Computed values

## monoclinic Bi2Br4ICl in Cm
rVV10 results
calculated minimum direct band gap: 2.369 eV